DFT results

r2SCAN + transition-state theory with r2SCAN vibrations run on Al2Lu (Fd-3m), stoichiometric crystal (remark: this method missed its lab check on diffusion in compounds; a lower path may exist) finished: local Arrhenius slope at 300 °C, as an activation energy, of the net-transport (not tracer) diffusivity of Lu = 2.83 eV, base-10 logarithm of the net-transport diffusion coefficient of lutetium, as distinct from its tracer value, in cm²/s at 100 °C = -40.2, base-10 logarithm of the net-transport diffusion coefficient of lutetium, as distinct from its tracer value, in cm²/s at 300 °C = -26.8, base-10 logarithm of the net-transport diffusion coefficient of lutetium, as distinct from its tracer value, in cm²/s at 400 °C = -23.1, D0 of Lu for net transport (not tracer diffusion) = 0.01 cm²/s, ΔV* for Lu diffusion (net transport, not tracer) = 1.42 atomic volumes